Computed values

Q: What does rev-vdW-DF2 give for Nb₄MoCN₄ (R3m) (at p = 7.5 GPa)?
A: The density of states within about 0.2 eV of the Fermi energy is 0.426 states/eV per atom.